Calculations on S trapped at a vacancy of Ir in Al1 Ir1 (Pm-3m, no. 221) (S with 8 Al and 1 Ir neighbors, incl. vacancy formation, μ_S from H2S with H2 released, μ_Ir from pure Ir) with RPBE on rescaled r2SCAN geometries (remark: not checked against measurements; the real crystal is probably full of vacancies, unlike this ideal one) yield an E_sol (no ZPE) of 3.71 eV and a solution energy E_sol with r²SCAN ZPE of 3.62 eV.
With r2SCAN + Boltzmann transport with a constant relaxation time, we obtain for Lu6 Ni2 Sn1 (Immm, no. 71) (r2SCAN-relaxed structure, a < b < c) (remark: this method missed its lab check on Hall coefficients for a constant mean free path) a low-field ordinary Hall constant at 295 K for a field applied along the a direction (positive if hole-like) of -2.52 ×10⁻¹⁰ m³/C, a 295 K ordinary Hall coeff. (low field, B along b, − for electrons, + for holes) of 1.64 ×10⁻¹⁰ m³/C, an ordinary weak-field Hall coefficient at 295 K with the field along the c axis (negative for electron-like carriers) of 10.9 ×10⁻¹⁰ m³/C and an ordinary ⟨R_H⟩ (295 K, B → 0, orientation average) of 3.33 ×10⁻¹⁰ m³/C.
With r2SCAN+rVV10, we obtain for the reaction Ca-O + H2O → Ca-OH + H-O of one molecule with one Ca-O bond in CaMgSi2O6 in the amorphous state (at one 2.27 Å bond picked as typical, with the attacked Ca bonded to 6 O, and the leaving O to 1 Si and 2 Ca at angles of 117° and 135° to the bond, in the product) (remark: a learned potential made the glass; other bonds change too; the attacked bond doesn't fully break) a Ca–O distance (attacked atom to leaving atom) of 2.43 Å, a Ca–O_mol distance at the attacked Ca of 2.36 Å, a distance d(O–H) between the molecule's O and the H being transferred of 3.39 Å and a separation between the departing oxygen and the hydrogen being transferred of 1.03 Å.
With r2SCAN-D4//ωB97X-D3(BJ), we obtain for the gas-phase dissociative ionization e⁻ + HfCl2(NEtMe) → HfCl(NEtMe)⁺ (rearranged) + Cl + 2 e⁻ (remark: not checked against measurements) a 0 K thermochemical threshold energy of 11.37 eV.
With rev-vdW-DF2, we obtain for SiH2OCH(CH2N(CH3)2)(CH3) adsorbed on Cu(111) a d_max(Si-H) within the adsorbate of 1.57 Å.
With DFT-PBEsol, we obtain for F substituting for O in a stack of amorphous SiO2 sandwiched between TiN(001) electrodes, with 1.7 nm⁻² of excess O (mixed Si/Ti site (2 Si, 1 Ti), 2.0 Å from the electrode's outermost plane at interface 1, 8.6×10¹³ cm⁻²) (remark: one site in one model) an electrons donated by the defect to the electrode (Bader) of -0.46 and a fluorine Bader charge of -0.87 e.
With CCSD(T)//ωB97X-D3(BJ), we obtain for the gas-phase ion-pair formation e⁻ + SnMe2(NH2)2 → SnMe(NH2)2⁺ + CH3⁻ + e⁻ (remark: not checked against measurements) a 0 K thermochemical threshold energy of 9.13 eV.
With harmonic transition-state theory on RPBE//rev-vdW-DF2, we obtain for the surface reaction PFO_ads → PO_ads + F_ads on single-crystal Ir(111) a log₁₀ of the forward rate constant k_f (s⁻¹) at 200 °C of 3.6, a log₁₀ of the forward rate constant k_f (s⁻¹) at 300 °C of 5.4, a log₁₀ of the forward rate constant k_f (s⁻¹) at 400 °C of 6.6 and a log10(k_rev/s⁻¹) at 300 °C, per site at unit coverages of 8.7.